Relaxed structures from a DFT study of the reaction MoO2F2* → MoO2F* + F* on Mo(110) precovered with 10.7 F per nm²

They can include metastable forms and reference structures, such as a clean host or a free molecule. Learned potentials proposed many of the starting structures, and made any amorphous part.

A slab (F12Mo64), relaxed in rev-vdW-DF2 with the first 32 atoms held:
76
Lattice="10.9074 0 0 -3.6358 10.2836 0 0 0 22.5" pbc="T T F"
Mo 0 0 6
Mo 2.727 0 6
Mo 5.454 0 6
Mo 8.181 0 6
Mo -0.909 2.571 6
Mo 1.818 2.571 6
Mo 4.545 2.571 6
Mo 7.272 2.571 6
Mo -1.818 5.142 6
Mo 0.909 5.142 6
Mo 3.636 5.142 6
Mo 6.363 5.142 6
Mo -2.727 7.713 6
Mo 0 7.713 6
Mo 2.727 7.713 6
Mo 5.454 7.713 6
Mo 0.909 1.285 8.226
Mo 3.636 1.285 8.226
Mo 6.363 1.285 8.226
Mo 9.089 1.285 8.226
Mo 0 3.856 8.226
Mo 2.727 3.856 8.226
Mo 5.454 3.856 8.226
Mo 8.181 3.856 8.226
Mo -0.909 6.427 8.226
Mo 1.818 6.427 8.226
Mo 4.545 6.427 8.226
Mo 7.272 6.427 8.226
Mo -1.818 8.998 8.226
Mo 0.909 8.998 8.226
Mo 3.636 8.998 8.226
Mo 6.363 8.998 8.226
Mo 10.891 0 10.446
Mo 4.537 2.554 10.408
Mo 9.979 2.559 10.444
Mo 3.624 5.117 10.445
Mo 9.078 5.149 10.433
Mo 2.727 7.699 10.431
Mo 8.162 7.729 10.415
Mo -0.903 10.275 10.425
Mo 1.818 10.268 10.418
Mo 1.804 2.569 10.468
Mo 0.932 5.121 10.51
Mo 6.387 5.126 10.536
Mo 0.042 7.695 10.459
Mo 5.475 7.697 10.54
Mo 7.289 2.564 10.551
Mo 4.559 10.266 10.556
Mo 3.717 1.212 12.542
Mo -0.975 6.502 12.508
Mo -1.771 9.061 12.519
Mo 0.964 1.311 12.567
Mo -0.07 3.881 12.604
Mo 4.491 6.464 12.613
Mo 0.898 8.967 12.614
Mo 3.587 9.008 12.598
Mo 6.244 1.273 12.661
Mo 2.893 3.781 12.708
Mo 5.333 3.846 12.673
Mo 9.259 1.304 12.792
Mo 8.369 3.846 12.782
Mo 1.957 6.452 12.757
Mo 7.507 6.476 12.8
Mo 6.571 9.055 12.816
F 0.167 5.565 13.999
F 7.277 0.225 14.116
F 1.13 2.917 14.06
F 5.489 5.401 14.098
F 4.686 8.011 14.07
F 6.334 2.796 14.15
F 2.677 5.129 14.293
F 1.58 7.882 14.291
F 9.851 0.055 14.391
F 8.9 2.562 14.383
F 8.022 5.138 14.353
F 7.208 7.78 14.377
